DFT results

Crystal, Space group, System, Method, Remark, Result
HfSiO4, #141, Na at an interstitial site (Na(i)), r2SCAN with HSE06 band edges, -, number of unpaired electrons per defect of charge +1 0.00; number of unpaired electrons per defect of charge 0 1
Cu2ZnSiTe3S, #8, S-site N (N(S)), r2SCAN with HSE06 band edges, -, acceptor level (-1/0) above Ev 0.03 eV; acceptor level (-1/0) below Ec 1.07 eV
zinc-blende CoN, -, "neutral Co vacancy (V(Co)), μ_Co at the Co-rich limit", DFT-r2SCAN, -, ΔEf 2.62 eV
Sr3SiO5, #130, -, DFT-r2SCAN, -, energy above hull (E_hull) 6 meV per atom; cohesive energy 5.91 eV/atom; mass density 4.72 g cm⁻³
Al4SiO8(010) slab, #12, "Al4SiO8-terminated, with Al4SiO8 beneath", DFT-r2SCAN, -, γ_surf 2.06 J m⁻²
orthorhombic PbO, -, Pb-site Co (Co(Pb)), r2SCAN+rVV10 with HSE06 band edges, -, zero-phonon line for hole capture in charge state 0 1.62 eV; relaxation energy for hole capture in charge state 0 1.01 eV; average phonon energy for hole capture in charge state 0 48 meV; lower bound on the Huang–Rhys factor S for hole capture in charge state 0 21.0; classical energy barrier for hole capture by multiphonon emission at charge 0 0.09 eV; luminescence band maximum for radiative capture of a hole by the defect with charge 0 0.61 eV
zinc-blende GaAs, #216, As-site Si next to As-site C (Si(As)–C(As)), DFT-HSE06, -, pairing energy (energy cost of separating the pair) for C(As)⁻¹ + Si(As)⁻¹ -> (C(As)-Si(As))⁻² -0.28 eV
sodium praseodymium telluride NaPrTe2, #227, "Na-site Mg (Mg(Na)), at the allowed chemical potentials that minimize its formation energy", r2SCAN+rVV10 with HSE06 band edges, -, defect formation energy at the valence band maximum (q = +1) -1.03 eV; defect formation energy at the valence band maximum (q = 0) 0.57 eV
cubic inverse perovskite Ca3SiO(110) slab, -, "terminated by a half layer of Ca, with CaSiO beneath, from the bulk band edges", DFT-HSE06, "The ionisation energy lies outside the usual range, so it may be wrong", CBM depth below vacuum 1.19 eV
intermetallic NdPtGa(101) slab, #62, "NdPt-terminated, with Nd beneath", DFT-r2SCAN, -, electron work function 2.90 eV
half-Heusler TiCoSb(111) slab, -, "Sb-terminated, with Co beneath and, on the other side, Ti-terminated, with Co beneath", DFT-r2SCAN, -, avg. surface energy γs 1.98 J m⁻²; mean tensile surface stress averaged over in-plane directions 1.0 N/m
NiAs-type PtSn, P63/mmc, "(0001) surface, ending in Pt over Sn and, on the other side, ending in Sn over Pt", DFT-r2SCAN, -, avg. surface energy γs 1.74 J m⁻²; mean tensile surface stress averaged over in-plane directions 0.3 N/m
AlZr3N2, P63/mmc, "(10-10) surface, ending in 0.5 Al (out of AlZr) over Zr (out of ZrN), N (out of ZrN), Al0.5Zr (out of AlZr) and ZrN", DFT-r2SCAN, -, γ_surf 1.65 J m⁻²
ordered Hf0.5Zr0.5O2, #7, "H at an interstitial site (H(i)), alloy with ordered site occupancy", PBE0, -, transition level (-1/+1) above Ev 4.40 eV
ordered zinc-blende In0.5Ga0.5As, -, "migration of the Si interstitial, 2+ charge state", DFT-r2SCAN, -, barrier height for (0 0 1) in-plane migration 0.77 eV
CuFeO(PO4), #62, "(010) facet, terminated by a half layer of Cu, with O beneath, from the bulk band edges", r2SCAN+U, -, IP 7.16 eV
Bi2OS2(100) slab, #129, "Bi2OS2-terminated, with Bi2OS2 beneath", r2SCAN+rVV10, -, γ_surf 0.68 J m⁻²
intermetallic Pt3AgZn2(103) slab, #123, "Pt-terminated, with PtAgZn2 beneath", DFT-r2SCAN, -, isotropic part of the surface stress tensor (positive for tension) 2.6 N/m
1T-PtSe2, #164, -, r2SCAN+rVV10, -, shortest Pt–Se bond length 2.51 Å
titanium oxide Ti6O, #163, "migration of the O interstitial, path: the easiest that leads in all three directions", r2SCAN on a learned potential's paths, -, Em (3D) 2.70 eV
Chevrel-phase DyMo6S8(11-20) slab, -, "terminated by a half layer of S, with a half layer of S and Mo beneath", DFT-r2SCAN, -, electron work function 5.22 eV
hexagonal Na3Bi(10-10) slab, #194, "terminated by a half layer of Na, with Na2Bi beneath", r2SCAN+rVV10, -, γ_surf 0.35 J m⁻²
Sr3BN3, P4/mmm, "Sr vacancy, site 2h at 0.5 0.5 0.29", DFT-HSE06, -, acceptor level (-1/0) above Ev 0.03 eV; acceptor level (-1/0) below Ec 1.30 eV; double acceptor level (-2/-1) above Ev 0.12 eV; double acceptor level (-2/-1) below Ec 1.21 eV
titanium nickel gallium antimonide Ti2Ni2GaSb, #122, Sb-site Sn (Sn(Sb)), r2SCAN with HSE06 band edges, -, acceptor level (-1/0) above Ev 0.04 eV; acceptor level (-1/0) below Ec 0.67 eV